the gas-phase dissociative ionization e⁻ + Te(OH) → Te⁺ + OH + 2 e⁻
functional: r2SCAN-D4//ωB97X-D3(BJ)
remark: not checked against measurements
thermochemical threshold energy at 0 K: 11.63 eV

gas-phase dissociative electron attachment e⁻ + RuCpCl → RuCl + Cp⁻
functional: PBE0-D3(BJ)//ωB97X-D3(BJ)
remark: not checked against measurements
thermochemical threshold energy at 0 K: 2.54 eV